Simulation summary

formula, system, method, "Cl···Cl separation in the transition state, a bond that is broken [Å]", lower bound for the TS imaginary mode (magnitude) [cm^-1]
"I-terminated Ge(100)-(2×1), one I per dimer atom", "etch step Cl2(g) → Cl (on a further I) + Cl (on the site's own Ge), with none of the surface's bonds parted, and I-I formed (the first reaction of Cl2 near the Ge-Ge dimer bond of (*Ge)2(*GeI)GeI), 1.28 nm² supercell", r2SCAN+rVV10, 2.57, 102